Simulation summary

The reaction O-H* + MoO2Cl2 → O-MoO2Cl* + HCl at a full inhibitor layer of trimethoxy(phenyl)silane (bound by SiPh(OMe)3 + H* → SiC8H11O2* + CH4O; 1.8 per nm²) on OH-terminated amorphous Al2O3 (7.2 OH nm⁻²) (slab cell with a surface area of 1.11 nm²) was studied in optB88-vdW//r2SCAN+rVV10 (remark: not checked against measurements; one patch of a glass that a learned potential made; the slab has a lower form), where its ΔE‡ relative to the separated reactants equals 0.08 eV, its ETS − EIS, with the adsorbed state as initial state (IS) equals 0.90 eV, its reaction energy with the products still adsorbed, referenced to the separated reactants equals 0.04 eV and its energy of the separated products relative to the separated reactants equals -0.39 eV.
The reaction [C2H5O]* + Hf(NMe2)4 → NMe2* + [C2H5O]Hf(NMe2)3 (Hf(NMe2)4 = tetrakis(dimethylamido)hafnium) at a full inhibitor layer of ethanol (bound by EtOH + OH* → C2H5O* + H2O; 5.7 per nm²), less one molecule per cell, on Co native oxide surface model: wurtzite CoO(0001), 5.7 OH/nm², all bridging (slab cell with a surface area of 1.40 nm²) was studied in rev-vdW-DF2//r2SCAN+rVV10 (remark: not checked against measurements; from a constrained structure, not a true saddle; this method nearly closes the oxide's gap), where its ΔE‡ relative to the separated reactants equals 0.70 eV and its ETS − EIS, with the adsorbed state as initial state (IS) equals 1.25 eV.
Within transition-state theory on rev-vdW-DF2//r2SCAN+rVV10, the reaction [C5H4N]* + Mo(CO)6 → [C5H4N]Mo(CO)5* + CO at a full inhibitor layer of pyridine (bound by pyridine → C5H4N* + ½ H2; 4.5 per nm²), less one molecule per cell, on clean TiN(100) (supercell area 1.78 nm², p_gas = 10 Pa) (remark: not checked against measurements; from a constrained structure, not a true saddle; its electronic state is in doubt; with estimated vibrations) is found to have a common logarithm of the forward reaction rate coefficient (per second, from the adsorbed state) at 250 °C of -30.0.
Within optB88-vdW//r2SCAN+rVV10, the reaction C6H15Si* + H2O → C6H16OSi + H* at a full inhibitor layer of butyl(dimethylamino)dimethylsilane (bound by SiMe2(nBu)(NMe2) + H* → SiC6H15* + C2H7N; 2.5 per nm²) on OH-terminated amorphous HfO2 (6.7 OH nm⁻²) (slab cell with a surface area of 1.19 nm²) (remark: r2SCAN+rVV10 missed its lab check on layers' densities and losses; one patch of a glass that a learned potential made) is found to have a reaction energy with the products still adsorbed, referenced to the separated reactants of -0.19 eV.